Calculated properties

With harmonic transition-state theory on RPBE//rev-vdW-DF2, we obtain for the reaction Ru(dmpd)* + O* → Ru(CH3C(CH2)CHC(CH2)CH2)* + OH* on Ru(10-15) (dmpd: 2,4-dimethylpentadienyl) a base-10 logarithm of the per-site forward rate constant in s⁻¹ at 200 °C and unit coverages of -5.1, a base-10 logarithm of the per-site forward rate constant in s⁻¹ at 300 °C and unit coverages of -2.0, a base-10 logarithm of the per-site forward rate constant in s⁻¹ at 400 °C and unit coverages of 0.2 and a log10(k_rev/s⁻¹) at 300 °C, per site at unit coverages of -0.4. Calculations on the reaction cyclo[C(CCH)CCHCHCHCH]* → cyclo[C(C)CCHCHCHCH]* + CH* on Mo(110) precovered with 10.7 O per nm² (1.12 nm² cell) with harmonic transition-state theory on rev-vdW-DF2 (remark: this method missed its lab check on clean surfaces' barriers; the layer rearranges into a higher form than its reference, and a lower one may exist; the layer has a lower arrangement that the search missed; the barrier may be too high, as the path starts above the reactants' lowest state) yield a decadic logarithm of the forward rate coefficient in s⁻¹ at 200 °C of -1.7, a decadic logarithm of the forward rate coefficient in s⁻¹ at 300 °C of 0.8 and a decadic logarithm of the forward rate coefficient in s⁻¹ at 400 °C of 2.6. With harmonic transition-state theory on rev-vdW-DF2, we obtain for AlClI(a) → AlI(a) + Cl(a) on Al3Sc(111)-Al/Sc (remark: this method missed its lab check on barriers) a decadic logarithm of the forward rate coefficient in s⁻¹ at 200 °C of 10.1, a decadic logarithm of the forward rate coefficient in s⁻¹ at 300 °C of 10.5, a decadic logarithm of the forward rate coefficient in s⁻¹ at 400 °C of 10.8 and a log10(k_rev/s⁻¹) at 300 °C, per site at unit coverages of 10.3. Calculations on the reaction ZnCl* → Zn* + Cl* on Rh(111) with harmonic transition-state theory on RPBE//rev-vdW-DF2 yield a decadic logarithm of the forward rate coefficient in s⁻¹ at 200 °C of 5.7, a decadic logarithm of the forward rate coefficient in s⁻¹ at 300 °C of 6.8, a decadic logarithm of the forward rate coefficient in s⁻¹ at 400 °C of 7.6 and a log10(k_rev/s⁻¹) at 300 °C, per site at unit coverages of 10.3. Calculations on CF3C(O)CCO* → CC(CF3)O* + CO* on Ir(211) with harmonic transition-state theory on r2SCAN+rVV10//rev-vdW-DF2 (remark: the same calculation in rev-vdW-DF2 missed its lab check on barriers) yield a decadic logarithm of the forward rate coefficient in s⁻¹ at 200 °C of 6.7, a decadic logarithm of the forward rate coefficient in s⁻¹ at 300 °C of 8.0, a decadic logarithm of the forward rate coefficient in s⁻¹ at 400 °C of 8.9 and a log10(k_rev/s⁻¹) at 300 °C, per site at unit coverages of -6.0. With harmonic transition-state theory on rev-vdW-DF2, we obtain for the surface step CNH2* ⟶ NH2* + C* on the silicon-terminated (112) facet of tetragonal MoSi2 (remark: this method missed its lab check on barriers) a decadic logarithm of the forward rate coefficient in s⁻¹ at 200 °C of 1.3, a decadic logarithm of the forward rate coefficient in s⁻¹ at 300 °C of 3.3 and a decadic logarithm of the forward rate coefficient in s⁻¹ at 400 °C of 4.6. With harmonic transition-state theory on optB88-vdW//rev-vdW-DF2, we obtain for the reaction SiClF2* → SiClF* + F* on Si-terminated MnP-type RhSi(011) (axes b < a < c) (remark: the same calculation in rev-vdW-DF2 missed its lab check on barriers) a decadic logarithm of the forward rate coefficient in s⁻¹ at 200 °C of 10.1, a decadic logarithm of the forward rate coefficient in s⁻¹ at 300 °C of 10.5, a decadic logarithm of the forward rate coefficient in s⁻¹ at 400 °C of 10.8 and a log10(k_rev/s⁻¹) at 300 °C, per site at unit coverages of 7.2.